At the DFT-PBEsol level, L10 AuPd shows a bulk modulus K of 190 GPa.